[SevenNet-0+D3(BJ) (machine-learned potential)] Suzuki phase Na6CdCl8: formation energy per atom = -1.86 eV per atom
[MACE-MPA-0 (machine-learned potential)] TiTaCoAl3 [Amm2]: frequency of the lowest Γ-point optical mode (negative values denote imaginary frequencies) = 113.9 1/cm